Computed values

Crystal; Space group; System; Theory; Result
Li2PRbSSe3; Cm, no. 8; -; GGA-PBEsol; enthalpy of formation -0.85 eV per atom
NTi2Zn; P6_3/mmc, no. 194; -; r²SCAN; "a-axis length 3.004 Å; c lattice constant 13.31 Å; mass density 5.589 g cm⁻³; mean nearest-neighbour distance 2.251 Å; shortest center-to-vertex distance in the N coordination polyhedron 2.067 Å; longest N bond length in the first coordination shell 2.067 Å"
Ba2TaSnO6; P4/mmm; at 4 GPa; HSE03; mean density of states in a window of roughly ±0.2 eV centred on EF 0.092 states/eV per atom
Ba2I6KTl; R3, no. 146; -; GGA-PBEsol; Debye temperature ΘD from the average sound velocity 72.76 K
Pt2CoAl3; P4/mmm; -; HSE; lowest ω_opt(Γ) (< 0 if imaginary) 51.44 1/cm
AgInLaSr; P4mm, no. 99; -; PET-MAD-S 1.6 (machine-learned potential); "elastic stiffness coefficient c44 20.21 GPa; VRH Poisson's ratio 0.307; longitudinal wave velocity of the polycrystalline aggregate 3.096 km/s; transverse elastic wave velocity in the polycrystal 1.634 km/s; Debye temperature ΘD from the average sound velocity 174.3 K"
calcium magnesium dioxide (CaMgO2); Pmmn, no. 59; -; MS-PBEl; V/N 12.0 Å³ per atom
IrMnNiSn; Pmmm, no. 47; -; PBEsol+SOC; "mean density of states in a window of roughly ±0.2 eV centred on EF 0.530 states/eV per atom; highest spin magnetic moment among all atomic sites 3.428 μ_B; maximum magnitude of the site-projected orbital moment 0.055 μ_B"
S7SeTi2W2; P3m1, no. 156; -1.5% biaxial strain in the (0001) plane; OFR2; mean density of states in a window of roughly ±0.4 eV centred on EF 0.251 states/eV per atom
IrNb6Ni; Pm-3, no. 200; -; GGA-PBEsol; enthalpy of formation -0.25 eV per atom
CdMgS4Zn2; R3m, no. 160; -1.2% uniaxial strain along [11-20]; SevenNet-l3i5 (machine-learned potential); "E_strained − E_unstrained 0.611 meV atom⁻¹; stress along the uniaxial loading direction (positive for tension) -0.730 GPa"
Co2AlSi; Fm-3m; -; vdW-DF2; V/N 11.6 Å³ per atom